| Crystal | Symmetry | Case | Theory | Remark | Surface energy [J m-2] |
|---|---|---|---|---|---|
| Zr2AgAl2 | P4/mbm | (100) surface, 9.9 Å film | EAM (force field) | - | 1.2 |
| tetragonal AsPt3Y | I4mm | (100) face, 10.0 Å thin film | GGA-PBEsol | - | 1.6 |
| tetragonal CrZn3Zr4 | P4/mmm | (110) face, 9.3 Å thin film | HSE | doubtful: it includes the strain energy of another functional's geometry | 1.4 |
| Ba2Ag | P-3m1 | (10-10) surface, 16.4 Å film | HSE | doubtful: it includes the strain energy of another functional's geometry | 0.4 |
| orthorhombic SbScTe3 | Pnma | (010) face, 8.4 Å thin film | PET-OMat-S (machine-learned potential) | - | 0.3 |
| orthorhombic Cu2In | Cmcm | (001) face, 6.4 Å thin film | r2SCAN+D4 | - | 1.2 |
| monoclinic Al4Cu2Ti3 | C2/m | (010) face, 8.5 Å thin film | HSE | doubtful: it includes the strain energy of another functional's geometry | 1.8 |
| orthorhombic AlHfRh | Pnma | (100) face, 12.6 Å thin film | vdW-DF3-opt1 | doubtful: it includes the strain energy of another functional's geometry | 2.1 |
| monoclinic Mo10Ta | C2/m | (100) face, 16.8 Å thin film | r2SCAN+SOC | - | 3.5 |
| monoclinic Ag7Au2Ga2 | C2/m | (110) face, 4.6 Å thin film | PET-OMAD-S (machine-learned potential) | - | 0.9 |
| monoclinic Al7Ga2W2 | C2/m | (010) face, 8.1 Å thin film | HSE | doubtful: it includes the strain energy of another functional's geometry | 1.4 |
| wurtzite-derived Mg2N3Sb | Cmc21 | (100) face, 15.4 Å thin film | DFT-LDA | doubtful: it includes the strain energy of another functional's geometry | 1.6 |